Calculated properties

ScPtPdZn (#119)
functional: revTPSS
remark: doubtful: it includes the strain energy of another functional's geometry
enthalpy of formation: -0.88 eV/atom

Ta2Pb2CGe3 (#25)
functional: DFT-r2SCAN
calculated band gap: 0.00 eV

ordered Ga0.625Sc0.375N (#156)
functional: DFT-r2SCAN
theoretical density: 4.946 g/cm³
mean nearest-neighbour distance: 1.980 angstrom
lattice parameter a: 3.297 angstrom
lattice parameter c: 21.25 angstrom
average Sc-site bond length (4 nearest neighbors): 2.058 angstrom

Tl2FBr (#166)
functional: SG4
elastic constant C13: 23.49 GPa
elastic constant C33: 30.30 GPa
elastic constant C44: 15.13 GPa
polycrystalline Poisson's ratio ν (Hill average): 0.377
longitudinal acoustic velocity (polycrystalline average): 2.159 km/s
transverse wave speed cT in a polycrystalline solid: 0.960 km/s

Ca2InSn (P4/mmm)
functional: OFR2
density of states within about 0.2 eV of the Fermi energy: 0.335 states/eV per atom

MgMoO4 (Cmcm)
functional: vdW-DF-cx
harmonic mean of the directional hole effective masses: 1.422 m₀

NiZnSi (#131)
functional: DFT-HSE06
density of states within about 0.2 eV of the Fermi energy: 0.378 states/eV per atom

Hf3TiIr4 (Imm2)
functional: DFT-PBEsol
longitudinal acoustic velocity (polycrystalline average): 4.155 km/s
transverse wave speed cT in a polycrystalline solid: 1.835 km/s
elastic-constant Debye temperature TD: 242.5 K